{"compound": "MoCo3Si5", "space_group": "P3m1", "method": "AM05", "remark": "doubtful: it includes the strain energy of another functional's geometry", "formation energy [eV/atom]": -0.51}
{"compound": "Pb5HgSSe5", "space_group": "R3", "method": "AM05", "remark": "doubtful: it includes the strain energy of another functional's geometry", "formation energy [eV/atom]": -0.38}
{"compound": "Mg5PrLu2", "space_group": "I4/mmm", "method": "mBEEF", "formation energy [eV/atom]": -0.09}
{"compound": "SrAuO2", "space_group": "P4/mmm", "method": "PBEsol", "formation energy [eV/atom]": -1.51}